r²SCAN run on Cu2HgSnS4 [I-42m], Pt substituting for Sn, 1 in 5 finished: energy of substitution = 1.59 eV
HSE run on cubic zirconium pyrovanadate [Pa-3], Br on the O site (next to 1 V), site fraction 1/28 finished: energy of substitution = 2.41 eV
r2SCAN+SOC run on Zr3AlC2 MAX phase [P63/mmc], Mg substituting for Zr (6-fold site), 1 in 24 (remark: doubtful: it includes the strain energy of another functional's geometry) finished: energy of substitution = 3.48 eV
SevenNet-l3i5+D3(BJ) (machine-learned potential) run on InGa3TeSe3 [P3m1], Sb substituting for Se (site 2 of 3), 1 in 12 finished: energy of substitution = 1.25 eV
LDA run on ZnLa2N2 [I4/mmm], C on the N site, site fraction 1/10 (remark: doubtful: it includes the strain energy of another functional's geometry) finished: energy of substitution = 3.24 eV
r2SCAN+rVV10 run on Zn4RuSc2 [P4/nmm], Ga on the Zn site, site fraction 1/16 finished: energy of substitution = -0.39 eV
PET-OMat-S (machine-learned potential) run on ordered Zr0.5Ti0.5Se2 [P2/m], Ru on the Ti site, site fraction 1/4 (remark: doubtful: it includes the strain energy of another functional's geometry) finished: energy of substitution = 2.83 eV
MACE-MPA-0 (machine-learned potential) run on Ag3Au2 [I4/mmm], Cd on the Ag site (next to 8 Ag and 4 Au), site fraction 1/15 finished: energy of substitution = -0.27 eV
LAK run on ordered Si0.5Ge0.5 [P-6m2], As on the Ge site (site 1 of 3), site fraction 1/24 (remark: doubtful: it includes the strain energy of another functional's geometry) finished: energy of substitution = 0.60 eV
MS1 run on Cd7Se3Te4 [R3m], Br on the Te site (site 1 of 4), site fraction 1/12 (remark: doubtful: it includes the strain energy of another functional's geometry) finished: energy of substitution = 0.39 eV
r2SCAN+D3(BJ)-ATM run on ordered W0.75Mo0.25Ge0.5Si1.5 [C2/m], Ga on the Si site (next to 3 Mo, 5 Si and 2 W), site fraction 1/18 finished: energy of substitution = 0.48 eV
r²SCAN run on PdAsO4 [I41md], Pb on the As site, site fraction 1/6 finished: energy of substitution = 0.78 eV